Computed values

We ran rev-vdW-DF2 on the band of the antisymmetric Mo-Cl stretch of Cl bonded to Mo (one mode per cell) at the reacting site after the step O-MoCl4* + AlEt3 → O-MoEtCl3* + AlEt2Cl (earlier: MoCl5 binds at O-H and loses Cl as HCl) on OH-terminated α-cristobalite SiO2(101) with 4.9 single Si-OH groups per nm² (1.6 nm² supercell) (remark: the product may have lower forms) and found that its average length of the stretching bonds is 2.297 Å.